Computed values

Crystal & Space group & Case & Theory & V/N [A^3/atom] \\
\hline
ordered Sn0.2Si0.3Ge0.5 & #8 & - & PBEsol & 24 \\
InAgK2Cl6 & #225 & - & LDA & 26 \\
Ru2MoTi & #123 & - & PET-OMAD-S (machine-learned potential) & 14 \\
LaAuH4 & #65 & at 4.5 GPa & LDA & 11 \\